Simulation summary

[r2SCAN] SrMnAl4 in Pmma: elastic constant C11 = 132 GPa, elastic constant C12 = 45.9 GPa, elastic constant C13 = 19.5 GPa, elastic constant C22 = 113 GPa, elastic constant C23 = 35.6 GPa, elastic constant C33 = 69.3 GPa
[r2SCAN] tetragonal Sc4RuGa3 in P4/mmm: CIE L* = 80, CIE 1976 a* coordinate = 2, b* value = 0.00, CIELAB chroma C* = 2